tetragonal VSbO₄ [I4₁md, no. 109] / DFT-r2SCAN / energy liberated by reaction with solid Al: 5.27 eV per Al atom / first-step mass gain due to Al uptake: 3.8 %
trigonal Y₂ZrN₃ [P3̄m1, no. 164] / DFT-r2SCAN / energy liberated by reaction with solid Al: 0.40 eV per Al atom / first-step mass gain due to Al uptake: 15.6 %
monoclinic GeNbTe₆ [Pm, no. 6] / DFT-r2SCAN (remark: the crystal is unstable) / energy liberated by reaction with solid Al: 4.05 eV per Al atom
Tl2ZrO3 [Pnma] / DFT-r2SCAN (remark: the crystal is unstable) / energy liberated by reaction with solid Al: 5.44 eV per Al atom
La3ThAs4 [Cmmm] / DFT-r2SCAN / energy liberated by reaction with solid Al: 0.00 eV per Al atom / first-step mass gain due to Al uptake: 0.0 %
cubic SrSi₂ [P4₃32, no. 212] / DFT-r2SCAN / energy liberated by reaction with solid Al: 0.26 eV per Al atom / first-step mass gain due to Al uptake: 37.5 %
tetragonal TbCr₂Si₂C [P4/mmm, no. 123] / DFT-r2SCAN / energy liberated by reaction with solid Al: 0.28 eV per Al atom / first-step mass gain due to Al uptake: 20.4 %
tetragonal Sc₄Ga₂O [I4/mmm, no. 139] / DFT-r2SCAN (remark: the crystal is unstable) / energy liberated by reaction with solid Al: 1.59 eV per Al atom
tetragonal PrCuAl₃ [I4mm, no. 107] / DFT-r2SCAN / energy liberated by reaction with solid Al: 0.01 eV per Al atom / first-step mass gain due to Al uptake: 9.5 %
orthorhombic Ba₃O [Cmme, no. 67] / DFT-r2SCAN (remark: the crystal is unstable) / energy liberated by reaction with solid Al: 1.07 eV per Al atom
tetragonal Sc₄In₂O [I4/mmm, no. 139] / DFT-r2SCAN (remark: the crystal is unstable) / energy liberated by reaction with solid Al: 0.74 eV per Al atom
HfZrN2 [P4/mmm] / DFT-r2SCAN (remark: the crystal is unstable) / energy liberated by reaction with solid Al: 0.43 eV per Al atom
NaNiSbO4 [P2/c] / DFT-r2SCAN (remark: the crystal is unstable) / energy liberated by reaction with solid Al: 5.49 eV per Al atom
hexagonal Tm₁₀In₃Bi₃ [P6̄2m, no. 189] / DFT-r2SCAN / energy liberated by reaction with solid Al: 0.82 eV per Al atom / first-step mass gain due to Al uptake: 1.7 %